Calculated properties

* Ba$_4$Nd$_4$Cd$_4$HF [I$\bar{4}$], face: (0 0 1): r²SCAN+rVV10 (remark: with most of the surface rearranged) {001} Wulff area fraction 37 %
* Zr2HSe [P4/nmm], face: (0 0 1): r²SCAN+rVV10 {001} Wulff area fraction 65 %